First-principles data

Q: What does r2SCAN give for ScRhPdCu (space group Pmmm, no. 47)?
A: The resistivity ρ at 300 K is 13.0 micro-ohm cm.

Task: estimate the PBEsol result for ZrTiGe (space group P-62m, no. 189).
Answer: resistivity ρ at 300 K 36.9 micro-ohm cm

Task: estimate the PBEsol result for W2TaMo3 (space group P4mm) (on the lattice of Ti2TaMo3).
Answer: resistivity ρ at 300 K 5.0 micro-ohm cm

Task: estimate the PBEsol result for Re<sub>2</sub>Al (space group I4/mmm, no. 139).
Answer: resistivity ρ at 300 K 13.9 micro-ohm cm

Task: estimate the PBEsol result for TaV5C3 (space group R3) (on the lattice of TaNb5C3) (remark: doubtful).
Answer: resistivity ρ at 300 K 163.1 micro-ohm cm

Q: What does r2SCAN give for BaPdGe<sub>3</sub> (space group I4mm, no. 107)?
A: The resistivity ρ at 300 K is 21.8 micro-ohm cm.

Task: estimate the PBEsol result for ZrHfN<sub>2</sub> (space group Pmmn, no. 59).
Answer: resistivity ρ at 300 K 12.9 micro-ohm cm

Q: What does r2SCAN give for TiNb<sub>2</sub>N<sub>3</sub> (space group P6<sub>3</sub>/mmc, no. 194)?
A: The resistivity ρ at 300 K is 48.0 micro-ohm cm.

Task: estimate the r2SCAN result for Ta<sub>2</sub>MoW<sub>3</sub> (space group Cmmm, no. 65).
Answer: resistivity ρ at 300 K 5.9 micro-ohm cm

Task: estimate the r2SCAN result for Sc<sub>6</sub>Ga<sub>2</sub>O (space group Fm-3m, no. 225).
Answer: resistivity ρ at 300 K 79.4 micro-ohm cm

Q: What does r2SCAN give for Nb<sub>6</sub>CN<sub>5</sub> (space group Amm2, no. 38)?
A: The resistivity ρ at 300 K is 23.1 micro-ohm cm.

Task: estimate the r2SCAN result for Au5AgZn (space group P4/mmm).
Answer: resistivity ρ at 300 K 7.1 micro-ohm cm

Task: estimate the r2SCAN result for TaCu<sub>2</sub> (space group P6/mmm, no. 191).
Answer: resistivity ρ at 300 K 12.3 micro-ohm cm

Task: estimate the r2SCAN result for Ba4Au (space group Pm-3m) (remark: doubtful).
Answer: resistivity ρ at 300 K 45.0 micro-ohm cm

Q: What does r2SCAN give for Sc<sub>2</sub>HfAlC (space group P4/mmm, no. 123)?
A: The resistivity ρ at 300 K is 23.4 micro-ohm cm.

Q: What does PBEsol give for HfMo3C2N2 (space group P-3m1) (on the lattice of NbMo3C2N2)?
A: The resistivity ρ at 300 K is 51.5 micro-ohm cm.